According to PET-OMAD-S (machine-learned potential), the point defect W_Nb (q = 0) in NbSe4W [P-6m2] (24-atom cell, μi = μi(pure element)) (remark: doubtful: it includes the strain energy of another functional's geometry) has a ΔEf of 0.8 eV.
At the MACE-MPA-0 (machine-learned potential) level, a freestanding sheet of Sb2SnTe4 [R-3m] (1 layer thick) (remark: doubtful: it includes the strain energy of another functional's geometry) shows a ΔHf of -0.2 eV per atom.